DFT results

With r2SCAN, we obtain for Ag4Pd3Sr2 [Fmmm, orthorhombic] a nearest-neighbour spacing d(Pd–Pd) of 2.73 Å, a nearest-neighbour spacing d(Ag–Ag) of 2.78 Å and a nearest-neighbour Sr–Ag distance of 3.23 Å.

Calculations on CoMgY2 [P4/mmm, tetragonal] with r2SCAN yield a nearest-neighbour Y–Co distance of 2.93 Å and a nearest-neighbour Y–Mg distance of 3.42 Å.

Calculations on GaPtCs [Cmme, orthorhombic] with r2SCAN+rVV10 yield a nearest-neighbour Pt–Ga distance of 2.48 Å and a nearest-neighbour Cs–Ga distance of 3.51 Å.

Calculations on Ga2ZnNb [I-4m2, tetragonal] with r2SCAN yield a nearest-neighbour Nb–Ga distance of 2.64 Å and a nearest-neighbour Zn–Ga distance of 2.64 Å.

With r2SCAN, we obtain for YMn4P2 [P42/mnm] a nearest-neighbour Mn–P distance of 2.39 Å and a nearest-neighbour Y–P distance of 2.89 Å.

Calculations on Ir7Mo [Fm-3m, cubic] with r2SCAN yield a nearest-neighbour spacing d(Ir–Ir) of 2.73 Å and a nearest-neighbour Mo–Ir distance of 2.73 Å.

Calculations on Zn5Pd6Zr [Cmmm, orthorhombic] with r2SCAN yield a nearest-neighbour Pd–Zn distance of 2.62 Å and a nearest-neighbour Zr–Pd distance of 2.74 Å.

Calculations on SnGa9In2 [P4/mmm, tetragonal] with r2SCAN yield a nearest-neighbour spacing d(Ga–Ga) of 3.01 Å, a nearest-neighbour In–Ga distance of 3.04 Å and a nearest-neighbour Ga–Sn distance of 3.07 Å.

Calculations on Au2PuBr6 [C2/c] with r2SCAN+rVV10 yield a nearest-neighbour Au–Br distance of 2.43 Å and a nearest-neighbour Pu–Br distance of 2.66 Å.

Calculations on Ga3AgSr [I4mm, tetragonal] with r2SCAN yield a nearest-neighbour Ag–Ga distance of 2.61 Å, a nearest-neighbour spacing d(Ga–Ga) of 2.65 Å and a nearest-neighbour Sr–Ga distance of 3.33 Å.

With r2SCAN+U, we obtain for VSrKF6 [P-31c, trigonal] a nearest-neighbour V–F distance of 1.95 Å, a nearest-neighbour Sr–F distance of 2.43 Å and a nearest-neighbour K–F distance of 2.65 Å.

Calculations on MgMn5Rh6 [Immm] with r2SCAN yield a nearest-neighbour Mn–Rh distance of 2.61 Å and a nearest-neighbour Mg–Rh distance of 2.65 Å.

Calculations on Pt9Y2Ba [R-3m, rhombohedral] with r2SCAN yield a nearest-neighbour spacing d(Pt–Pt) of 2.65 Å, a nearest-neighbour Y–Pt distance of 3.09 Å and a nearest-neighbour Ba–Pt distance of 3.16 Å.

With r2SCAN, we obtain for CdNd6Si2S14 [P3, trigonal] a nearest-neighbour Si–S distance of 2.09 Å, a nearest-neighbour Cd–S distance of 2.68 Å and a nearest-neighbour Nd–S distance of 2.86 Å.

With r2SCAN, we obtain for pyrochlore Tc2Eu2O7 a nearest-neighbour Tc–O distance of 2.00 Å and a nearest-neighbour Eu–O distance of 2.24 Å.

With r2SCAN, we obtain for NiFeTi6 [I4/mmm, tetragonal] a nearest-neighbour Ti–Fe distance of 2.58 Å, a nearest-neighbour Ti–Ni distance of 2.58 Å and a nearest-neighbour spacing d(Ti–Ti) of 2.83 Å.

With r2SCAN+U, we obtain for CuFeP2O8 [P1, triclinic] a nearest-neighbour P–O distance of 1.50 Å, a nearest-neighbour Fe–O distance of 1.87 Å and a nearest-neighbour Cu–O distance of 1.89 Å.

Calculations on SnAuTb [P6_3mc, hexagonal] with r2SCAN yield a nearest-neighbour Au–Sn distance of 2.81 Å and a nearest-neighbour Tb–Au distance of 2.98 Å.

Calculations on lammerite (Cu3(AsO4)2) [P21/c] with r2SCAN+U yield a nearest-neighbour As–O distance of 1.67 Å and a nearest-neighbour Cu–O distance of 1.93 Å.

With r2SCAN, we obtain for Pd8Mn2Si [Immm, orthorhombic] a nearest-neighbour Pd–Si distance of 2.31 Å, a nearest-neighbour Mn–Pd distance of 2.69 Å and a nearest-neighbour spacing d(Pd–Pd) of 2.72 Å.

With r2SCAN, we obtain for CuSr2P2 [C2/m, monoclinic] a nearest-neighbour spacing d(P–P) of 2.29 Å, a nearest-neighbour Cu–P distance of 2.32 Å and a nearest-neighbour Sr–P distance of 3.06 Å.

With r2SCAN, we obtain for Zn6AuCu [P-1, triclinic] a nearest-neighbour spacing d(Zn–Zn) of 2.48 Å, a nearest-neighbour Cu–Zn distance of 2.57 Å and a nearest-neighbour Au–Zn distance of 2.70 Å.

Calculations on Fe5GeB2 [I4/mcm] with r2SCAN yield a nearest-neighbour spacing d(B–B) of 1.87 Å, a nearest-neighbour Fe–B distance of 2.14 Å and a nearest-neighbour Fe–Ge distance of 2.41 Å.

With r2SCAN+U, we obtain for VMnO4 [C2/m, monoclinic] a nearest-neighbour V–O distance of 1.62 Å and a nearest-neighbour Mn–O distance of 1.89 Å.